DFT results

Compound; Symmetry; System; Theory; Remark; E_vac − E_CBM [eV]; experiment
trigonal BiScWO6 (0001); P-31c, No. 163; half a plane of Bi termination above 3 O, from the bulk band edges; HSE06; -; 2.94; -
K4SnO4; P-1; (-113) surface, ending in O over K, from the bulk band edges; HSE06; -; 1.13; -
tetragonal strontium bismuth tantalate (001); I4/mmm, No. 139; SrO termination above 2 O, from the bulk band edges; r2SCAN; -; 1.46; SrBi2Ta2O9 (Cmc21): electron affinity = 3.4 eV (film, XPS)
KNO3; R3m; (11-20) surface, ending in O over KNO, from the bulk band edges; HSE06; -; 2.44; -
YAB (YAB); R32, No. 155; (10-11) facet, O termination above O and Al, from the bulk band edges; HSE06; -; 1.54; -
Sc3WO7; C2221; (011) surface, ending in 2.5 O (out of 3 O) over 2 O, from the bulk band edges; r2SCAN+U; -; 3.69; -
monoclinic sulphur trioxide (001); P21/c, No. 14; O termination above O and SO, from the bulk band edges; r2SCAN+rVV10; -; 3.57; -
monoclinic CoSF (001); P2/m, No. 10; half a plane of F termination above half a plane of Co, half a plane of F and S, from the bulk band edges; r2SCAN; -; 5.05; -
TiOBr; Pmmn; (001) surface, ending in Br over Ti, from the bulk band edges; HSE06; -; 4.14; -
SrAg2GeF8; P2/m; (101) surface, ending in F over F, from the bulk band edges; HSE06; -; 3.77; -
Y2Mo4O15; P21/c; (100) surface, ending in half a plane of O over O and MoO, from the bulk band edges; HSE06; -; 4.73; -
AlNbO4; P2/c; (111) surface, ending in O over O and O, from the bulk band edges; HSE06; -; 3.67; -
CoSeO4·5H2O; P-1; (011) surface, ending in O (out of OH2) over 2 H (out of OH2) and H, from the bulk band edges; HSE06; -; 2.79; -
Gd3BiO7; P-1; (010) surface, ending in 3 O over Gd, from the bulk band edges; HSE06; -; 3.95; -
clinopyroxene CaMgGe2O6 (110); -; O termination above Ca, from the bulk band edges; HSE06; -; 2.76; -
InSiSe3; C2/m; (001) surface, ending in Se over Si, from the bulk band edges; HSE06; -; 4.31; -
rhombohedral Sr3CaMnO6 (01-12); R-3c, No. 167; half a plane of SrCa termination above O, from the bulk band edges; HSE06; -; -0.81; -
tetragonal lithium calcium germanate (101); I-42m, No. 121; half a plane of Ca termination above O, from the bulk band edges; r2SCAN; -; 0.09; -
triclinic C22H20CuN4O6 (001); P-1, No. 2; H (out of CH) termination above O, H, CN (out of C2N), C, H, C, C (out of C2N), H, C (out of CH) and H, from the bulk band edges; r2SCAN+rVV10; -; 4.61; -
willemite-type zinc germanate (10-11); -; O (out of ZnO) termination above Zn, Zn, O, Ge, 2 O and O, from the bulk band edges; HSE06; -; 4.70; -
tetragonal MgMnSe2 (001); P-4m2, No. 115; half a plane of Mn termination above Se, from the bulk band edges; HSE06; -; 2.69; -
hexagonal Dy3CoAlS7 (10-10); P63, No. 173; half a plane of Co termination above S, S, S, Dy, Dy, S, AlS, Dy, S, S, S, S, Dy, AlS, S, Dy, Dy, S, S, S and 2 Co, from the bulk band edges; HSE06; 4f levels left out; 4.57; -
orthorhombic La2TiVN5 (100); Cmc21, No. 36; La2TiVN5 termination above La2TiVN5, from the bulk band edges; r2SCAN; -; 2.36; -
triclinic ordered Hf0.25Ti0.75O2 (10-2); P-1, No. 2; HfTiO6 termination above 2 Ti, from the bulk band edges; HSE06; -; 3.54; -